First-principles data

Crystal & Symmetry & Theory & Result \\
\hline
C2H7Cl2MnNO2 & C2/c & r2SCAN+U+rVV10 & hole effective mass along the b axis 7.8 m0 \\
La6ScMg5 & Cmmm & r2SCAN meta-GGA & stiffness matrix element C$_{44}$ 34.9 GPa; stiffness matrix element C$_{55}$ 34.4 GPa; stiffness matrix element C$_{66}$ 8.8 GPa \\